DFT results

Compound, Symmetry, System, Functional, Remark, Effective mass of electrons [mₑ]
Mg3HgSe4, Pm, -, PBE, -, 0.15
CuPt-ordered GaAlAs2, R3m, +1.5% uniaxial strain along [0001], r²SCAN, -, 0.08
Cs4BiTaCl12, R-3m, +1% biaxial strain in the (0001) plane, PW91, doubtful, 5.01
ordered ZnGe0.25Si0.75N2, "P-4, #81", under biaxial strain of -0.8% in the (110) plane, r²SCAN, -, 0.30